Computed values

GAM predicts that tetragonal Rh5VNb4 in P4/mmm, No. 123 has a volume per atom of 15.6 Å3/atom.
PBEsol gives tetragonal CuNpPO in P4/nmm, No. 129 (+2.4% strain along the [001] axis, no transverse cell relaxation) a net spin moment of 0.77 μ_B/atom.
r2SCAN predicts that IrCoPbO6 in P-31m (remark: doubtful: the cell may not be fully relaxed) has a ρ of 8.904 g/cm3, an average distance from each atom to its closest neighbor of 1.950 Å, an a-axis length of 5.033 Å and a c of 9.424 Å.
r2SCAN gives Sn4GeTe5 in I4/mmm an a-axis length of 4.456 Å, a c of 31.46 Å, a ρ of 6.304 g/cm3 and an average distance from each atom to its closest neighbor of 3.095 Å.
r2SCAN predicts that Ru2GeSi in P21 (+2.4% biaxial strain in the (010) plane) has an E_strain of 12.53 meV/atom and a mean in-plane normal stress in the tension-positive convention of 6.085 GPa.
RPA@r²SCAN predicts that orthorhombic CoMn5 in Amm2, No. 38 has a formation energy per atom of 0.03 eV atom⁻¹.
HSE06 gives rhombohedral Bi2AuK2Cs3 in R-3m, No. 166 a volume per atom of 44.1 Å3/atom.
HSE06 predicts that tetragonal ordered Sn0.0625Ge0.125Si0.8125 in P-42m, No. 111 has a calculated smallest valence-to-conduction band gap at the same k-point of 0.894 eV.
r²SCAN+D3(BJ) gives trigonal ordered AgGaSe1.75Te0.25 in P3m1, No. 156 (lattice fixed to that of In4Ga4Se7Te) a calculated VBM–CBM gap of 0.00 eV.
PBEsol gives Mn2Au10AlIn in I4/mmm (spins alternating (101) planes) a ρ of 14.53 g/cm3 and an average distance from each atom to its closest neighbor of 2.756 Å.
PBEsol predicts that hexagonal Sn8Ir in P-62m, No. 189 (remark: without LO-TO splitting) has a top zone-centre optical mode of 154 cm-1.
r2SCAN predicts that PtVGeSi in P4mm (remark: doubtful) has a Fermi-surface average of v_F of 3.340 10⁵ m/s.